Formula & Symmetry & Case & Method & Remark & Result \\
\hline
RP-type layered perovskite Sr5Ti4O13 & - & (001) film at -2% biaxial strain, space group Ccce, the ideal Ruddlesden-Popper cell's axes a ≤ b & LDA & the same calculation in r2SCAN+rVV10 missed its lab check; r2SCAN+rVV10 missed a lab check of how strain shifts anatase's soft mode & soft-mode frequency ωs in the a direction 137 cm^-1; b-axis soft-mode frequency 137 cm^-1; frequency of the soft mode polarized along c 195 cm^-1; soft-mode share of the a-axis lattice permittivity 0.18; soft-mode fraction of the ionic dielectric constant along b 0.18; soft-mode dielectric strength normalised to the sum over all polar phonons (E ∥ c) 0.79 \\
Pb atom inserted into amorphous Al2O3 & - & charge 0, mean over cells' lowest sites & r2SCAN & a learned potential made the glass; charge or spin leaves the guest in some cells & Bader charge on the Pb atom 0.14 e; net spin moment 0.5 μB \\
Cu2O(100) with 5.6 bridging OH per nm² (a model of copper's native oxide) & - & reaction [C4H12NSi]* + Ru(tmm)(CO)3 → [C4H12NSi]Ru(tmm)(CO)2* + CO (Ru(tmm)(CO)3 = tricarbonyl(trimethylenemethane)ruthenium) at a full inhibitor layer of bis(dimethylamino)dimethylsilane (bound by SiMe2(NMe2)2 + H* → SiC4H12N* + C2H7N; 1.4 per nm²), less one molecule per cell,, 1.43 nm² cell & r2SCAN+rVV10 & an unconfirmed saddle & TS bond length of the reacting Ru–N pair 2.90 Å; TS bond length of the reacting Ru–C pair 2.67 Å \\
Si2H6(ads) → SiH3SiH2(ads) + H(ads) on C54 TiSi2(111) (Si termination, CH3CH(CH3)O precoverage 4.4 nm⁻²) & - & 1.36 nm² cell & rev-vdW-DF2 & this method missed its lab check on clean surfaces' barriers; the layer has a lower arrangement that the search missed; the surface itself rearranges; counts from the reactant's rearranged layer; the top may be too high, as its layer is in a higher form than the reactant's; the search may have missed a lower arrangement of the layer; the barrier may be far too high, as the top wasn't joined to the reactant; no saddle, as the path falls straight to the products; further bonds break past the saddle & barrier along the proposed path, relative to the gas-phase reactant 0.72 eV \\
the reaction SiH3N(CH3)2* → SiH2N(CH3)2* + H* on Co/Si-terminated CoSi(100) & - & - & optB88-vdW//rev-vdW-DF2 & not checked against measurements & ΔE of reaction with adsorbates at infinite separation -0.12 eV \\
a free-standing (001) film of 6 cation layers cut from tetragonal (P42/nmc) HfO2 & - & indexed on a 3.6 × 3.6 × 5.2 Å cell, with 1 × (O replaced by 2 F) on each face per 25 Å² cell & r2SCAN+rVV10 & not checked against measurements; the film left that phase as it relaxed, and what it became depends on the search & mean interplanar spacing of cation planes 1 and 2 over both film surfaces, indexed from each surface inwards 2.615 Å; mean interplanar spacing of cation planes 2 and 3 over both film surfaces, indexed from each surface inwards 2.614 Å; mean interplanar spacing of cation planes 3 and 4 over both film surfaces, indexed from each surface inwards 2.612 Å \\
organosilicate glass (SiCOH) with 25% of its bridges as Si-CH2-Si (Si32C16O48H32 model) & - & one triplet O2 molecule & r2SCAN+rVV10 & not checked against measurements; the glass is a bond-switching model; the search can miss sites where the gas takes an electron or reacts & median activation energy of permeability for 5 model cells (peak of the lowest-barrier path across the glass, gas-phase reference) 0.37 eV; E_perm incl. ZPE (top of easiest path through the glass vs. free gas, median of 5 cells) 0.41 eV; activation energy for diffusion, from the most stable site to the top of the easiest path through the glass (median of 5 cells) 0.66 eV; diffusion barrier including zero-point energy, from the lowest-energy site to the top of the easiest path through the glass (median over 5 cells) 0.67 eV \\
dissociation of SiI3OCH(CH2N(CH3)2)(CH3)* into dmap* and SiI3* on the Si-terminated NiSi2(111) surface & - & dmap: 1-dimethylamino-2-propoxide & RPBE//rev-vdW-DF2 & only an estimate, as no saddle converged & Ea,app (from the gas-phase reactant) 1.00 eV \\
bixbyite In2O3 & Ia-3 & interstitial N, charge 0, C1 symmetry, local vibrational mode: the 3rd highest of 3, in a phonon gap & r2SCAN & - & fraction of the mode's kinetic energy localized on the defect's N atom 0.42; normalised kinetic energy distribution (KED) weight of the O atom contributing more to the mode out of 2 nearby 0.12; fractional contribution of a nearby oxygen atom to the kinetic energy of the mode (lesser of 2 such contributions) 0.08; fractional contribution to the kinetic energy of the mode from one indium atom located 2.16 Å from the defect nitrogen 0.05; fractional contribution to the kinetic energy of the mode from one indium atom located 2.13 Å from the defect nitrogen 0.03; tilt of the defect N atom's oscillation direction away from ⟨111⟩ 13 ° \\
initially bare β-Si3N4(10-10), after replacing 2 N by 3 O at 3.0 places per nm² & - & 1.32 nm² cell & RPBE//r2SCAN+rVV10 & a rebuilt layer, which a real surface needn't reach; this coverage is unstable against its neighbours, or a lower structure was missed & shift of the vacuum level from the unmodified surface, relative to the potential deep in the slab -0.21 eV \\
bare tungsten(110) & - & reaction HfI4 → HfI3* + I* at a full inhibitor layer of trimethoxy(propyl)silane (bound by Si(nPr)(OMe)3 → SiC5H13O2* + CH2O* + ½ H2; 2.0 per nm²), less one molecule per cell,, 1.48 nm² cell, gas at 10 Pa & transition-state theory on r2SCAN+rVV10 & not checked against measurements; the product can fall back, so it assumes a further step that takes 1 s; the reference layer relaxed to a lower form; with estimated vibrations & log10 of net reaction events per site per second at 150 °C, disregarding competing reactions -3.8; log10 of net reaction events per site per second at 250 °C, disregarding competing reactions -2.9; log10 of net reaction events per site per second at 350 °C, disregarding competing reactions -2.3 \\
Co & No. 194 & free-standing wire, 0.45 nm across and running along [0001],, 6 atoms per repeat, 300 K, current along the wire & PBEsol & not checked against measurements & ballistic conductance Gb 4.74 G₀; area-specific ballistic conductance G_bal/A 2.35 ×10¹⁵ S/m²; specific ballistic conductance (G/A) divided by its bulk value 1.69; conductivity normalised by its bulk value at the same constant τ 1.80; majority-spin fraction of the ballistic conductance 32 % \\
gas-phase ligand-exchange reaction SiHCl3 + Al(C2H5)3 → SiHCl2CH2CH3 + Al(C2H5)2Cl & - & - & transition-state theory with Eckart tunneling on PW6B95-D3(BJ)//ωB97X-D3(BJ) & not checked against measurements & common logarithm of the high-pressure limiting rate coefficient in cm³ molecule⁻¹ s⁻¹ at 100 °C -22.5; common logarithm of the high-pressure limiting rate coefficient in cm³ molecule⁻¹ s⁻¹ at 200 °C -21.1; common logarithm of the high-pressure limiting rate coefficient in cm³ molecule⁻¹ s⁻¹ at 300 °C -20.2; common logarithm of the high-pressure limiting rate coefficient in cm³ molecule⁻¹ s⁻¹ at 400 °C -19.5 \\
initially bare Ag(100), after adsorbing 9.0 Cl per nm² & - & reaction HCl(g) → Cl(surface) + 1/2 H2(g), 1.33 nm² cell & r2SCAN+rVV10 & this method missed its lab check; a rebuilt layer, which a real surface needn't reach & average ΔE of reaction over the coverage range from zero to the present coverage -0.80 eV \\
α-quartz SiO2 & P3221 & Sb on Si's site, charge +1, atom: Si with 4 O at 1.60 to 1.67 Å, 3.2 Å from the defect & HSE06 ΔSCF on r2SCAN geometries & such values missed their lab check; the frozen core may make Si's shifts 10 to 20% too large & change in silicon 2p binding energy from its perfect-crystal value 1.03 eV \\
β-Ga2O3 (C2/m) with Ge on 8.33% of the Ga sites (3.2×10²¹ cm⁻³) & - & periodic array of neutral dopants, site beside 4 O, at the undoped r2SCAN lattice, site symmetry m, no spin-orbit coupling & TASK on r2SCAN geometries & not checked against measurements; another form is close in energy, and other methods may prefer it & Fermi level relative to the conduction band minimum in the rigid-band model of the undoped host with the same number of electrons 1.813 eV; density of states at EF with the host bands unperturbed and EF shifted to give the same electron concentration 3.6e+21 per eV per cm³ \\